Calculations on the reaction Ru(Me-amd)* + H* → Ru* + HMe-amd* on Ru(10-15) (HMe-amd: N,N'-dimethylacetamidine, Me-amd: N,N'-dimethylacetamidinate) with rev-vdW-DF2 (remark: this method puts whole depositions too far uphill) yield a reaction energy (each species adsorbed separately) of 0.24 eV.
Calculations on gaseous InCpMe⁺ (singlet, cation of: (cyclopentadienyl)(methyl)indium) with ωB97X-D3(BJ) yield a zero-point energy of 3.290 eV.
Calculations on the gas-phase dissociative ionization e⁻ + Me2SO2 → CH3SO2 + CH3⁺ + 2 e⁻ (parent molecule: dimethyl sulfone) with CCSD(T)//ωB97X-D3(BJ) (remark: not checked against measurements) yield a thermochemical threshold energy at 0 K of 12.84 eV.
Calculations on a free-standing (110) film of 6 cation layers cut from tetragonal (P42/nmc) Hf0.5Zr0.5O2 (indexed on a 3.6 × 3.6 × 5.2 Å cell, Hf and Zr in alternate planes, with 1 × (O replaced by NH) on each face per 26 Å² cell) with r2SCAN+rVV10 (remark: the same calculation in HSE06 missed its lab check; it may have no barrier to the lower form; sensitive to the arrangement of H; only metastable; the k-mesh can miss a band edge) yield an ionisation energy (from the bulk band edge, mean of both faces) of 7.03 eV.
Calculations on gaseous GaMe2Ph (name: dimethyl(phenyl)gallium) with binary-encounter-Bethe (BEB) theory on Hartree-Fock orbitals with an ωB97M-V threshold (remark: not checked against measurements) yield a peak total electron-impact ionization cross section of 21.4 Å² and an electron energy at the peak of the ionization cross section of 74 eV.
Calculations on full-Heusler Ni2HfSn (r2SCAN lattice parameters and atomic positions) with PBEsol yield a product ρλ of resistivity and mean free path (constant mean free path) of 13.3 ×10⁻¹⁶ Ω m².
Calculations on an O atom (bonded to 2 Ga and 1 Zn; to 3 Ga without the defect; 2.83 Å from the defect) at an O vacancy holding one H (charge +1; as H on metal; the missing O was bonded to 2 Ga and 2 Zn; nearest metals Ga at 1.7 Å, Zn at 2.5 Å, Zn at 2.7 Å, Zn at 3.4 Å and Ga at 3.6 Å) in amorphous Ga-Zn-O with Ga:Zn = 1:2 with r2SCAN (remark: not checked against measurements; a learned potential made the glass; includes a lasting rearrangement of the glass; without the cell's charged background, about 0.2 eV higher per unit of positive charge; with the core hole its sign may differ) yield an initial-state O 1s binding-energy shift (relative to its element's mean in the defect-free film) of 0.14 eV and an initial-state O 1s binding-energy shift (relative to the same atom without the defect) of -0.25 eV.
With r2SCAN, we obtain for a complex of a H interstitial defect and a P-on-Si substitution in sinoite (disilicon dinitride oxide) (in the q = 0 charge state) (remark: such values missed their lab check) an initial-state Si 2p binding-energy shift from the perfect crystal (one atom 2.7 Å from the defect's centre) of 0.14 eV, an initial-state Si 2p binding-energy shift from the perfect crystal (one atom 2.9 Å from the defect's centre) of 0.12 eV, an initial-state Si 2p binding-energy shift from the perfect crystal (mean over 2 atoms 3.3 Å from the defect's centre) of 0.01 eV, an initial-state O 1s binding-energy shift from the perfect crystal (one atom 3.4 Å from the defect's centre) of 0.06 eV, an initial-state N 1s binding-energy shift from the perfect crystal (one atom 3.4 Å from the defect's centre, the lower in value of 2 sorts there) of 0.09 eV and an initial-state N 1s binding-energy shift from the perfect crystal (one atom 3.4 Å from the defect's centre, the higher in value of 2 sorts there) of 0.23 eV.